Computed values

Q: What does HSE06 give for Al3GaNPAs2 (Cm, #8)?
A: The E_mix (ref. Ga4NPAs2 and Al4NPAs2, both I-42m) is -1.715 meV/atom.

Task: estimate the HSE06 result for AlGa3NPAs2 (Cm, #8).
Answer: E_mix (ref. Ga4NPAs2 and Al4NPAs2, both I-42m) -0.838 meV/atom